Relaxed structures from a DFT study of the gas-phase protolysis Rh(C2H4)2Cp + CH3C(O)OH → Rh(CH3C(O)O)(C2H4)2 + CpH

They can include metastable forms and fragments. Learned potentials proposed many of the starting structures.

A free molecule (6 C, 11 H, 2 O and 1 Rh atoms, singlet), relaxed in ωB97X-D3(BJ):
20
pbc="F F F"
Rh 0.076 -0.314 -0.012
C -0.098 -1.731 1.516
H -0.659 -1.224 2.309
H -0.517 -2.686 1.187
C 1.254 -1.434 1.311
H 1.766 -0.705 1.949
H 1.909 -2.157 0.814
C -0.314 -1.8 -1.437
H -0.45 -2.798 -1.007
H -1.156 -1.432 -2.034
C 0.973 -1.285 -1.632
H 1.857 -1.871 -1.362
H 1.145 -0.496 -2.373
C -1.012 3.491 0.134
H -1.631 3.756 -0.733
H -1.535 3.711 1.075
H -0.091 4.094 0.103
C -0.626 2.041 0.08
O -0.344 1.407 1.15
O -0.547 1.432 -1.037

The reactants' complex (11 C, 17 H, 2 O and 1 Rh atoms, singlet), relaxed in ωB97X-D3(BJ):
31
pbc="F F F"
Rh -0.617 -0.259 0.984
C -2.595 0.171 0.371
H -3.097 0.905 1.006
H -3.146 -0.766 0.244
C -1.695 0.597 -0.629
H -1.545 -0.006 -1.531
H -1.505 1.666 -0.764
C 0.124 1.658 1.459
H -0.156 2.435 0.743
H 1.199 1.604 1.661
C -0.801 1.242 2.446
H -1.794 1.699 2.491
H -0.438 0.863 3.407
C -0.011 -2.149 -0.045
H -0.21 -2.331 -1.101
C -0.863 -2.503 1.061
H -1.827 -3.005 0.982
C -0.237 -2.086 2.258
H -0.626 -2.205 3.268
C 0.99 -1.431 1.892
H 1.71 -1.001 2.589
C 1.16 -1.536 0.472
H 2.018 -1.2 -0.107
C 2.238 1.26 -3.67
H 3.244 1.463 -3.274
H 2.305 0.644 -4.575
H 1.774 2.229 -3.905
C 1.416 0.547 -2.625
O 0.896 -0.536 -2.775
O 1.325 1.26 -1.491
H 0.764 0.77 -0.844
